First-principles data

PBEsol run on Mg4ZnS2Se3 in Imm2, +0.75% biaxial strain in the (001) plane finished: energy difference ΔE with respect to the unstrained lattice = 0.403 meV/atom, avg. in-plane stress (+ = tension) = 0.357 GPa
BEEF-vdW run on MgBeCd4Se2Te4 in C2, No. 5, +2% strain applied along the [010] axis finished: energy difference ΔE with respect to the unstrained lattice = 0.962 meV/atom, uniaxial stress (tension positive) = 0.547 GPa
PBEsol run on pyrochlore Lu2Ti2O7, +0.5% strain applied along the [001] axis finished: energy difference ΔE with respect to the unstrained lattice = 0.263 meV/atom, uniaxial stress (tension positive) = 1.503 GPa
MACE-MPA-0 (machine-learned potential) run on SnC in P42/mnm, No. 136, +1% [001] uniaxial strain, lateral dimensions fixed finished: energy difference ΔE with respect to the unstrained lattice = 1.112 meV/atom, uniaxial stress (tension positive) = 2.020 GPa
r2SCAN run on Pb3CdSe4 in C2/m, No. 12, biaxially strained by -2.25% in the (010) plane, cell otherwise fixed finished: energy difference ΔE with respect to the unstrained lattice = 11.46 meV/atom, avg. in-plane stress (+ = tension) = -3.107 GPa
r2SCAN run on LiCaCoH6 in F-43m, No. 216, -1% (110) biaxial strain finished: energy difference ΔE with respect to the unstrained lattice = 0.523 meV/atom, avg. in-plane stress (+ = tension) = -0.998 GPa
r2SCAN+rVV10 run on YBi3O4Se2 in Amm2, No. 38, -1% (001) biaxial strain finished: energy difference ΔE with respect to the unstrained lattice = 2.648 meV/atom, avg. in-plane stress (+ = tension) = -2.348 GPa
LDA run on ZrO2 in P42/nmc, -1% uniaxial strain along [001] finished: energy difference ΔE with respect to the unstrained lattice = 1.392 meV/atom, uniaxial stress (tension positive) = -3.515 GPa
PBEsol run on ordered Sr0.5Ca0.5O in I41/amd, No. 141, +3% [110] uniaxial strain, lateral dimensions fixed finished: energy difference ΔE with respect to the unstrained lattice = 7.559 meV/atom, uniaxial stress (tension positive) = 5.162 GPa
MACE-MPA-0 (machine-learned potential) run on SrCaZrPbO6 in R3, No. 146, +1.6% [1-100] uniaxial strain, lateral dimensions fixed finished: energy difference ΔE with respect to the unstrained lattice = 2.530 meV/atom, uniaxial stress (tension positive) = 3.428 GPa
PET-OMat-S (machine-learned potential) run on CsCl-type CoAl, [001]–[110] shear strain: +4.5% finished: energy difference ΔE with respect to the unstrained lattice = 10.25 meV/atom, stress in shear = 6.305 GPa
PBEsol run on CuAl2-type AgIn2, -3% (001) biaxial strain (remark: doubtful: the k-mesh, or the interpolation on it, may be too coarse) finished: energy difference ΔE with respect to the unstrained lattice = 14.41 meV/atom
PET-OMAD-S (machine-learned potential) run on hexagonal diamond Si in P63/mmc, +1.5% biaxial strain in the (10-10) plane finished: energy difference ΔE with respect to the unstrained lattice = 5.050 meV/atom, avg. in-plane stress (+ = tension) = 2.661 GPa
PBEsol+D3 run on trigonal Se in P3121, +0.8% biaxial strain in the (11-20) plane (remark: doubtful: it relaxed to a cell whose proportions differ from the given one's by over 8%) finished: energy difference ΔE with respect to the unstrained lattice = 0.754 meV/atom, avg. in-plane stress (+ = tension) = 0.758 GPa
PET-MAD-S 1.6 (machine-learned potential) run on AlIn3N2PAs in P1, No. 1, -3% [001] uniaxial strain, lateral dimensions fixed finished: energy difference ΔE with respect to the unstrained lattice = 9.531 meV/atom, uniaxial stress (tension positive) = -5.443 GPa
PBEsol+SOC run on ordered MgSe0.2Te0.8 in I-4m2, No. 119, -1% (001) biaxial strain finished: energy difference ΔE with respect to the unstrained lattice = 0.684 meV/atom, avg. in-plane stress (+ = tension) = -0.348 GPa
r2SCAN run on Al3PAsSb in Cm, No. 8, [010]–[001] shear strain: +4.5% finished: energy difference ΔE with respect to the unstrained lattice = 6.800 meV/atom, stress in shear = 2.006 GPa
LDA run on RuAl2 in Fddd, No. 70, +1% (100) biaxial strain finished: energy difference ΔE with respect to the unstrained lattice = 3.307 meV/atom, avg. in-plane stress (+ = tension) = 3.955 GPa
GFN1-xTB (tight binding) run on BN in P-6m2, No. 187, +1.5% [0001] uniaxial strain, lateral dimensions fixed finished: energy difference ΔE with respect to the unstrained lattice = 0.067 meV/atom, uniaxial stress (tension positive) = 0.145 GPa
Tersoff (force field) run on SiC in Imm2, -0.8% biaxial strain in the (100) plane (remark: doubtful: it relaxed to a cell whose proportions differ from the given one's by over 8%) finished: energy difference ΔE with respect to the unstrained lattice = 3.173 meV/atom, avg. in-plane stress (+ = tension) = -6.108 GPa
r2SCAN run on Fr2AsCl5 in I4mm, No. 107, +1.5% (001) biaxial strain finished: energy difference ΔE with respect to the unstrained lattice = 0.691 meV/atom, avg. in-plane stress (+ = tension) = 0.199 GPa
PBEsol run on Zn4As2IBr in I-4, No. 82, -1.6% (100) biaxial strain finished: energy difference ΔE with respect to the unstrained lattice = 2.081 meV/atom, avg. in-plane stress (+ = tension) = -0.831 GPa
PBEsol+D3 run on B2PSb in R3m, No. 160, +1.5% (11-20) biaxial strain finished: energy difference ΔE with respect to the unstrained lattice = 6.710 meV/atom, avg. in-plane stress (+ = tension) = 4.618 GPa
SevenNet-0 (machine-learned potential) run on ordered Ge0.25Sn0.625Si0.125 in Cmm2, No. 35, +3% (001) biaxial strain finished: energy difference ΔE with respect to the unstrained lattice = 10.97 meV/atom, avg. in-plane stress (+ = tension) = 1.706 GPa